First-principles data

D023 Al₃Zr ((100) top surface, current in that plane and perpendicular to [010], single crystal with fully diffuse surfaces, D023 structure) was studied in r2SCAN + a Boltzmann size-effect model (remark: not checked against measurements; its bulk resistivity comes from a calculation that missed its lab check), where its line resistivity at 295 K (5 nm CD, aspect ratio 1) equals 90.6 μΩ·cm, its line resistivity at 295 K (10 nm CD, aspect ratio 1) equals 53.7 μΩ·cm and its line resistivity at 295 K (20 nm CD, aspect ratio 1) equals 34.5 μΩ·cm.